DFT results

According to r²SCAN+rVV10, the reaction Sn-O-H* + ZrCl4 → Sn-O-ZrCl3* + HCl (next cycle's ligand exchange; following O-H* + SnCl4 → O-SnCl3* + HCl and then O-SnCl3* + H2O → O-SnCl2(OH)* + HCl and then O-SnCl2(OH)* + H2O → O-SnCl(OH)2* + HCl and then O-SnCl(OH)2* + H2O → O-Sn(OH)3* + HCl; the grafted Sn is bonded to one O and one OH of the surface) on α-cristobalite SiO2(101) surface with 4.9 single silanol groups/nm² (1.63 nm² supercell) (remark: the starting surface has a lower form) has a position of the slab's highest filled level on the vacuum scale prior to the reaction step of -7.86 eV, a lowest unoccupied energy level of the starting slab with respect to vacuum of -2.91 eV and a change in outward dipole moment per cell from the initial surface to the transition state of -0.55 e Å.